compound & symmetry & case & theory & vacuum work function [eV] \\
\hline
Al$_{2}$CuAu$_{6}$ (001) surface & #69 & 12.4 Å thick film & HSE06 & 4.76 \\
InCu$_{3}$Ag$_{2}$ (010) surface & #8 & 9.1 Å thick film & N12 & 3.85 \\
LaTa2Fe3 & P4/mmm & (110) surface, 8.6 Å film & r2SCAN+rVV10 & 3.64 \\
Sn$_{2}$Al$_{3}$CoLa$_{3}$ (10-10) surface & #189 & 12.8 Å thick film & r2SCAN & 3.09 \\
IrRuBaAs$_{2}$ & - & (100) thin film, ~8 Å thick, outermost Ru replaced by Rh & HSEsol & 4.23 \\
YScIrZn & F-43m & (110) surface, 9.5 Å film & PBEsol & 3.38 \\
AlCuMg$_{2}$ (11-20) surface & #194 & 10.9 Å thick film & vdW-DF & 3.63 \\
Zn$_{9}$Mg$_{2}$Ca (100) surface & #12 & 8.5 Å thick film & r2SCAN & 4.22 \\
Mg2Pd3Zn & P4/mmm & (110) surface, 8.4 Å film & HSE06 & 4.02 \\
Ni$_{4}$Co$_{4}$Mn (100) surface & #139 & 11.1 Å thick film & PBEsol & 4.57 \\
NiIr$_{4}$ (10-11) surface & #166 & 7.0 Å thick film & vdW-DF & 5.00 \\
RhMgSb (110) surface & #216 & 6.6 Å thick film & PBEsol & 4.29 \\